First-principles data

compound & space group & case & method & remark & result \\
\hline
Ga₂S₂Te & Cc & - & LDA & - & cell volume per atom 24 A^3/atom \\
In₂Al₃P₅ & I4̄m2 & under 3 GPa & LDA & - & cell volume per atom 21 A^3/atom \\
CaTlO₆I & P312 & constrained to the BaTlO₆I lattice & r²SCAN & doubtful: two programs disagree under PBEsol & wavenumber of the lowest-lying optical phonon at the Brillouin zone centre (negative if imaginary) -40.45 cm-1 \\
Ti₂O & P4₂/mnm & - & r²SCAN & - & cell volume per atom 12 A^3/atom \\